formula	space group	system	functional	remark	result
Ta₂Ge	Pnma	-	HSEsol	-	density of states N(E) averaged over approximately E_F ± 0.4 eV 0.306 states/eV per atom
WTi₄N₅	Fmmm	-	PET-OMAD-S (machine-learned potential)	-	mean atomic volume 9.4 A^3/atom
Ba2RhBiN	P4/mmm	B substituting for N, 1 in 6	HSEsol	-	density of states N(E) averaged over approximately E_F ± 0.4 eV 0.360 states/eV per atom
Zr₂Al₄C₅	R-3m	-	GGA-PBEsol	-	density of states N(E) averaged over approximately E_F ± 0.4 eV 0.155 states/eV per atom
SnGe3O8	Pmmm	-	HSE	-	theoretical largest energy gap near the Fermi level 3.217 eV; theoretical E_LUMO − E_HOMO 3.217 eV
Cu₂AgCo(11-20) surface	R3m	5.2 Å thick film	HSE	-	theoretical E_gap 0.00 eV
V8CdIr7	I4mm	middle pair	r²SCAN+SOC	doubtful: it includes the strain energy of another functional's geometry	pair binding energy (negative = bound) 0.529 eV
InCuAg₄(11-20) surface	P3m1	5.9 Å thick film	MACE-MPA-0 (machine-learned potential)	-	surface energy per unit area 0.60 J/m2
ordered Mg₂RhSn₀.₅Ge₀.₅(11-20) surface	P-6m2	11.0 Å thick film	HSE	-	work function φ 4.22 eV
dizirconium silicide (Zr₂Si)	I4/mmm	(100)-oriented surface, 5.8 Å thick film	GGA-PBEsol	-	work function φ 3.59 eV
Ba₂SeH₂	P-3m1	-	DFT-LDA	-	CBM effective mass 0.61 m0
Al₄Au₃MgSr₂	C222	Si incorporated on the Al sublattice (site 1 of 3), 1 of 12 replaced	r²SCAN	-	lattice parameter a 6.276 Å; b lattice parameter 6.290 Å; unit cell dimension c 10.97 Å; average nearest-neighbor distance at the 4-coordinate dopant site 2.567 Å; relative variation of the volume per atom -0.617 %
zinc-blende SiGe	F-43m	Ni substituting for Si, 1 in 27	r²SCAN	doubtful	net spin magnetisation per cell 0.250 Bohr magnetons; largest on-site spin moment 0.094 Bohr magnetons
La3Ni2Au2	P-1	-	HSE	-	density of states N(E) averaged over approximately E_F ± 0.4 eV 0.576 states/eV per atom
Ni₂PtW(100) surface	I-4m2	5.5 Å thick film	r²SCAN	-	work function φ 5.05 eV
Cd5SSeTe3	P1	In substituting for Cd (next to 1 S, 2 Se and 1 Te), 1 in 15	GGA-PBEsol	-	substitution energy 0.78 eV
Cs2TiBr5I	I4mm	(100) surface, 11.5 Å film	DFT-LDA	doubtful: it includes the strain energy of another functional's geometry	surface energy per unit area 0.14 J/m2
AlCu₂Ag(110) surface	P4mm	8.7 Å thick film	r²SCAN+D3(BJ)+SOC	-	work function φ 4.70 eV
PdTa(110) surface	P4/nmm	9.3 Å thick film	GGA-PBEsol	-	density of states N(E) averaged over approximately E_F ± 0.2 eV 0.833 states/eV per atom
strontium metavanadate (SrV₂O₆)	C2/m	-	HSE	-	theoretical E_gap 3.99 eV
InAl2As3	Pmn21	-	HSE	-	theoretical smallest direct gap 1.638 eV
AlCuRh₂	P4/mmm	Hg incorporated on the Al sublattice, 1 of 8 replaced	GGA-PBEsol	-	density of states N(E) averaged over approximately E_F ± 0.4 eV 0.870 states/eV per atom
LiCaSn	P-6m2	(11-20) surface, 9.7 Å film	WC	doubtful: the gap is so narrow that the bands may be crossed or inverted	theoretical E_gap 0.04 eV
La6RhCo	R-3	-	GGA-PBEsol	-	C33 63.63 GPa; C44 13.22 GPa; Poisson's ratio (Voigt–Reuss–Hill average) 0.324; longitudinal wave speed c_L in a polycrystal 2.916 km s⁻¹; S-wave velocity of the polycrystalline material 1.487 km s⁻¹; θ_D from the mean sound velocity 156.3 K
RhRu₅(100) surface	C2/m	14.1 Å thick film	DFT-LDA	-	work function φ 4.74 eV
Sn₂TlBr₅	Fmmm	Sb incorporated on the Sn sublattice, 1 of 8 replaced	AM05	-	theoretical largest energy gap near the Fermi level 1.656 eV; theoretical E_LUMO − E_HOMO 0.000 eV
potassium silver trifluoride (KAgF₃)	Pnma	(100)-oriented surface, 12.3 Å thick film	HISS	-	density of states N(E) averaged over approximately E_F ± 0.2 eV 0.183 states/eV per atom
Al₆Cu₂CoRu	P3m1	-	WC	doubtful: it includes the strain energy of another functional's geometry	enthalpy of formation -0.37 eV per atom
ordered Ba₁.₅Ca₀.₅AuO₂Cl	Pm	-	r²SCAN	-	Hill shear modulus 15.14 GPa; E_Hill 41.07 GPa; Ba₂AuO₂Cl–Ca₂AuO₂Cl mixing energy (R-3m endmembers as reference) 28.20 meV atom⁻¹; Poisson's ratio (Voigt–Reuss–Hill average) 0.356; longitudinal wave speed c_L in a polycrystal 3.475 km s⁻¹; S-wave velocity of the polycrystalline material 1.641 km s⁻¹
double perovskite ZrLa₂MgO₆	-	Sc incorporated on the Zr sublattice, 1 of 4 replaced	PET-OMat-S (machine-learned potential)	-	substitution energy 1.60 eV
ordered Ga₀.₆Al₀.₄P₀.₈Sb₀.₂	Imm2	-	DD-r²SCANH	-	theoretical largest energy gap near the Fermi level 1.607 eV; theoretical E_LUMO − E_HOMO 1.607 eV
Rh₃MnZr₄	P4/mmm	-	MACE-MPA-0 (machine-learned potential)	-	mean atomic volume 17.5 A^3/atom